Simulation summary

PuGe3 (Pm-3m, cubic) by GGA-PBEsol (remark: not the ground state) -> net moment 1.2 μB/atom
Mo4S2Se5Te (Pm, monoclinic), neutral point defect Te_{Mo} (next to 1 S, 3 Se and 2 Te), 24-atom supercell, referenced to the pure elements by r²SCAN+D3(BJ)+SOC (remark: doubtful: it includes the strain energy of another functional's geometry) -> defect formation energy 5.3 eV